First-principles data

Calculations on the magnesium cadmium zinc telluride Mg2CdZn3Te6 (P3m1, no. 156) with BLYP yield an energy of formation of -0.68 eV/atom. With MACE-MPA-0 (machine-learned potential), we obtain for In2AgAsS2 (I-4m2, no. 119) a shear modulus (Hill average) of 16.16 GPa, a Young's modulus (Hill average) of 43.85 GPa, an elastic constant C11 of 79.11 GPa, an elastic constant C12 of 30.91 GPa, an elastic constant C13 of 44.64 GPa and an elastic constant C33 of 61.93 GPa.